DFT results

Q: What does DFT (PBEsol) give for GdAlO3 [Imma]?
A: The largest single-site spin moment (m_max) is 6.861 μ_B.
When GdAlO3 (Pnma) is measured, the ordered moment is 6.1 μB (for Gd, below 0.83 of the Néel temperature, neutron diffraction).

Q: What does BEEF-vdW give for PuI3 [Cmcm]?
A: The largest single-site spin moment (m_max) is 5.189 μ_B.

Task: estimate the DFT (PBEsol) result for the FeLiN (100) surface [Pmn21] (4.3 Å film) (remark: doubtful).
Answer: largest single-site spin moment (m_max) 2.145 μ_B

Task: estimate the DFT (PBEsol) result for CuFeBr2I2 [P1].
Answer: largest single-site spin moment (m_max) 3.468 μ_B